{"formula": "unsupported orthorhombic GeO2(100) film (α-PbO2 type, Pbcn, 6 cation layers)", "case": "top and bottom surfaces each with 3 H2O added per 25 Å², Miller indices of the 4.3 × 5.3 × 4.8 Å cell", "xc": "r2SCAN+rVV10", "remark": "not checked against measurements; some molecules are loosely bound and turn easily; sensitive to the arrangement of H", "average bond length of 3-fold coordinated O at the surface with the lower vacuum level [Å]": 1.90, "average QTAIM atomic charge of O coordinated to 3 cations at the surface with the lower vacuum level [e]": -1.30, "average bond length of 1-fold cation-coordinated OH at the termination with the lower vacuum level [Å]": 1.81, "average OH Bader charge on the termination with the lower vacuum level (species bound to 1 cation) [e]": -0.65, "avg. bond length of OH bound to 2 cations (lower-E_vac face) [Å]": 1.90, "mean net charge per OH from Bader analysis (bound to 2 cations, lower-vacuum-level face) [e]": -0.63}
{"formula": "free-standing (-111) slab of monoclinic (P21/c) HfO2 with 3 cation layers", "case": "4 H2O adsorbed on each surface per 44 Å² cell", "xc": "r2SCAN+rVV10", "remark": "not checked against measurements", "average bond length d_avg of surface O coordinated to 3 metal atoms [Å]": 2.12, "mean net Bader charge of surface O coordinated to 3 metal atoms [e]": -1.32, "average bond length d_avg of surface O coordinated to 4 metal atoms [Å]": 2.18, "mean net Bader charge of surface O coordinated to 4 metal atoms [e]": -1.35, "average M–OH bond length for surface OH coordinated to 1 cation [Å]": 2.15, "average net charge from Bader analysis of surface OH coordinated to 1 metal center [e]": -0.69}